Simulation summary

[r2SCAN] Sc₂Mn₂Si₂C [C2/m]: formation energy from the elements = -0.61 eV/atom
[r2SCAN+U] CsUBr6 [R-3m]: formation energy from the elements = -1.62 eV/atom
[r2SCAN] RhPtB [Fdd2]: formation energy from the elements = -0.34 eV/atom
[r2SCAN+rVV10] TlGaBr3 [P21/c]: formation energy from the elements = -0.94 eV/atom
[r2SCAN+rVV10] C11H16N2O3 [P-1]: formation energy from the elements = -0.22 eV/atom
[r2SCAN+rVV10] C₆H₁₃FO₅ [P2₁]: formation energy from the elements = -0.61 eV/atom
[r2SCAN] CuCo₄FeSe₈ [F4̄3m]: formation energy from the elements = -0.35 eV/atom
[r2SCAN] CaAgAl₂ [R3̄m]: formation energy from the elements = -0.33 eV/atom
[r2SCAN+rVV10] CsLi₂I₃ [Cmcm]: formation energy from the elements = -1.51 eV/atom
[r2SCAN] LaSc₂Ge₄ [Immm]: formation energy from the elements = -0.79 eV/atom
[r2SCAN] Ni₉Ge₂Sb [P4/mmm]: formation energy from the elements = -0.19 eV/atom
[r2SCAN+rVV10] C₇H₃N₂NaO₆ [P3₁21]: formation energy from the elements = -0.41 eV/atom